Sc2BiSbO8 (010) (Cmmm), 6.9 Å slab / GGA-PBEsol / E_surf: 0.56 J m⁻²